Simulation summary

At the r²SCAN+rVV10 level, trigonal Mg2BaCl6 (P-31m, trigonal) shows an effective hole mass parallel to the ab plane of 9.2 m0 and a c-axis hole effective mass of 2.9 m0.
At the r²SCAN+rVV10 level, PbFCl-type CaIF shows an effective hole mass parallel to the ab plane of 0.59 m0.
At the DFT-r2SCAN level, orthorhombic SnBa2 (Pnma, orthorhombic) shows a hole effective mass along [010] of 0.15 m0, a c-axis hole effective mass of 0.94 m0 and an effective hole mass parallel to a of 1.2 m0.
According to r²SCAN+U, inverse spinel nickel manganite (Imma, orthorhombic) has an effective hole mass parallel to a of 2.6 m0, a hole effective mass along [010] of 2.7 m0 and a c-axis hole effective mass of 8.3 m0.
At the DFT-r2SCAN level, hexagonal CuY3GeS7 (P6_3, hexagonal) shows an effective hole mass parallel to the ab plane of 0.98 m0 and a c-axis hole effective mass of 3.5 m0.
According to DFT-r2SCAN, olivine-type magnesium thioaluminate has a hole effective mass along [010] of 1.3 m0, an effective hole mass parallel to a of 1.5 m0 and a c-axis hole effective mass of 3.2 m0.
According to r²SCAN+U, rhombohedral CoTl3Na3F8 (R-3m, rhombohedral) has an effective hole mass parallel to the ab plane of 28 m0 and a c-axis hole effective mass of 12 m0.
According to r²SCAN+rVV10, triclinic C18H12FNO3 (P-1, triclinic) has a hole effective mass along a direction 18° from [110] of 5.0 m0 and a hole effective mass along a direction 16° from [1−10] of 23 m0.
At the DFT-r2SCAN level, K2HgAcF8 (P-1) shows a hole effective mass along a direction 2° from [10−1] of 19 m0 and a hole effective mass at 25 degrees from the crystallographic a direction of 44 m0.
At the r²SCAN+rVV10 level, triclinic RuTlK2Cl6 (P-1, triclinic) shows a hole effective mass along a direction 17° from [1−1−1] of 2.4 m0 and a hole effective mass along a direction 18° from [1−11] of 5.5 m0.
At the DFT-r2SCAN level, orthorhombic SrGeO2S (Cmcm, orthorhombic) shows an effective hole mass parallel to a of 1.4 m0, a c-axis hole effective mass of 1.6 m0 and a hole effective mass along [010] of 3.8 m0.
According to r²SCAN+U, monoclinic Ni2BaF8 (C2, monoclinic) has an effective mass of holes at 5° to the c-axis of 2.0 m0, a hole effective mass along [010] of 3.7 m0 and a hole effective mass at 5 degrees from the direction perpendicular to the bc plane of 4.7 m0.
At the r²SCAN+rVV10 level, orthorhombic Ba5Ge2Te2 (Cmce, orthorhombic) shows a c-axis hole effective mass of 0.31 m0 and a hole effective mass along [010] of 0.32 m0.
According to r²SCAN+rVV10, monoclinic CaI2·2H2O (C2/m, monoclinic) has a hole effective mass at 17 degrees from the crystallographic a direction of 0.50 m0, a hole effective mass m_h* at 17° from the (001) normal of 1.4 m0 and a hole effective mass along [010] of 17 m0.
According to r²SCAN+rVV10, triclinic C14H9CuN6S (P-1, triclinic) has a hole effective mass at 4 degrees from the crystallographic a direction of 1.7 m0 and a hole mass 7° off the (010) normal of 12 m0.
At the r²SCAN+rVV10 level, C14H16MnN2O6 (P21/c) shows a hole effective mass at 9 degrees from the direction perpendicular to the bc plane of 33 m0.